cubic K$_{3}$BiO$_{3}$ (P2$_{1}$3), gap: G0W0
functional: the Bethe-Salpeter equation (on r2SCAN's bands)
E$_{b}$^BSE (lowest singlet exciton): 1.372 eV
energy of the first bright exciton relative to the lowest singlet exciton: 0.000 meV
E(first non-dark singlet) − E(S$_{1}$): 0.000 meV
total oscillator strength of the first bright excitonic transition: 0.23 per nm³
oscillator strength of the first bright exciton along its strongest polarization direction: 0.2 per nm³
ΔE$_{ST}$: 680.3 meV

orthorhombic Tm$_{3}$AsS$_{2}$ (Immm)
functional: r2SCAN meta-GGA
bulk modulus B: 101 GPa

MgAuO2 (Cmmm)
functional: r2SCAN meta-GGA
formation energy per atom: -1.51 eV atom⁻¹

tetragonal rutile SnO$_{2}$
functional: Boltzmann transport at a constant relaxation time (r2SCAN's bands fitted to HSE06's, with spin-orbit coupling)
maximum n-type power factor at 600 K (τ = 10 fs): 5.5 μW/(cm K²)
maximum n-type power factor along the best axis at 600 K (τ = 10 fs): 6.3 μW/(cm K²)
peak thermoelectric power factor (PF) for holes at 600 K with a constant relaxation time of 10 fs: 13.9 μW/(cm K²)
(S²σ)_max for hole doping along the highest-PF axis (CRTA, τ = 10 fs, T = 600 K): 15.4 μW/(cm K²)
conductivity effective mass m*$_{c}$ at 600 K for a hole concentration of 10²¹ cm⁻³: 2.17 m0
thermoelectric power for 10²¹ holes/cm³ at 600 K assuming a constant relaxation time: 103 μV/K

TiSn2O4 (P42/mbc)
functional: the Bethe-Salpeter equation (on r2SCAN's bands)
E$_{b}$^BSE (lowest singlet exciton): 0.252 eV
energy of the first bright exciton relative to the lowest singlet exciton: 0.000 meV
E(first non-dark singlet) − E(S$_{1}$): 0.000 meV
total oscillator strength of the first bright excitonic transition: 0.13 per nm³
oscillator strength of the first bright exciton along its strongest polarization direction: 0.2 per nm³
ΔE$_{ST}$: 6.1 meV

TaWS4 (P-6m2)
functional: r2SCAN, with independent particles
film k at 365 nm: 1.55
index of refraction of the film at 365 nm: 3.34

forsterite (Mg$_{2}$SiO$_{4}$) (Pnma)
functional: DD-r2SCANH
theoretical bandgap: 8.98 eV
expt.: band gap 8.7 eV (forsterite, 300 K, normal-incidence specular reflectance)

rhombohedral NaInCl$_{3}$ (R3)
functional: r2SCAN meta-GGA
magnetic moment per atom: 0.00 μ_B/atom